Computed values

When hexagonal Nb₃Se₄ (101̄0) covered by L21 Co₂FeAl (110) is calculated with r2SCAN+rVV10, the interfacial work of separation is 1.79 J m-2, the shortest interfacial contact distance is 2.36 angstrom and the contact potential difference is 1.17 eV.

We ran r2SCAN+rVV10 on ferroelectric orthorhombic HfO₂ (110) covered by rhombohedral Ni₃Se₂ (011̄2) (remark: this method failed a lab check: work of separation) and found that its interfacial work of separation is 0.49 J m-2.

When cubic K₂O (111) covered by orthorhombic CoAsS (010) is calculated with r2SCAN+rVV10, the interfacial work of separation is 0.50 J m-2, the shortest interfacial contact distance is 3.07 angstrom and the dipole-induced potential shift at the interface is 2.83 eV.

We ran r2SCAN+rVV10 on Fm-3m CeO2(110) on Cc Cu2SiSe3(010) and found that its interfacial work of separation is 1.69 J m-2, its shortest interfacial contact distance is 1.62 angstrom and its dipole-induced potential shift at the interface is -1.64 eV.

When rhombohedral CaPdF₆ (011̄2) covered by hexagonal InN (101̄0) is calculated with r2SCAN+rVV10, the interfacial work of separation is 1.11 J m-2, the shortest interfacial contact distance is 2.14 angstrom and the dipole-induced potential shift at the interface is -1.11 eV.

We ran r2SCAN+rVV10 on cubic TmMg (111) covered by L12 NbIr₃ (111) and found that its interfacial work of separation is 3.93 J m-2, its shortest interfacial contact distance is 2.72 angstrom and its contact potential difference is 2.56 eV.

When hexagonal SrP (101̄0) covered by orthorhombic PtSi (101) is calculated with r2SCAN+rVV10 (remark: this method failed a lab check: work of separation), the interfacial work of separation is 1.89 J m-2.

When orthorhombic PdS₂ (001) covered by hexagonal Re (0001) is calculated with r2SCAN+rVV10 (remark: this method failed a lab check: work of separation), the interfacial work of separation is 2.20 J m-2.

We ran r2SCAN+rVV10 on P21/c Ba2TiO4(10-1) on Fd-3m Si(110) and found that its interfacial work of separation is 1.68 J m-2, its shortest interfacial contact distance is 1.70 angstrom and its dipole-induced potential shift at the interface is -2.99 eV.

When orthorhombic MgB₇ (001) covered by orthorhombic InGaN₂ (100) [wurtzite (11-20)] is calculated with r2SCAN+rVV10, the interfacial work of separation is 3.69 J m-2, the shortest interfacial contact distance is 1.47 angstrom and the dipole-induced potential shift at the interface is 0.23 eV.